Simulation summary

SrCaGeS4 (Fdd2) by r2SCAN => theoretical E<sub>gap</sub> 2.57 eV
Sr3Si2As4 (C2/c) by HSE06 => theoretical E<sub>gap</sub> 1.56 eV
C4 Nb1 Zr4 (I4/m, No. 87), (001) surface plane, 7.0 Å thin film by HSE12s => theoretical E<sub>gap</sub> 0.00 eV
Ge2 Ir1 Mo2 Ni1 (P-4m2, No. 115), (001) surface plane, 6.3 Å thin film by HSEsol => theoretical E<sub>gap</sub> 0.00 eV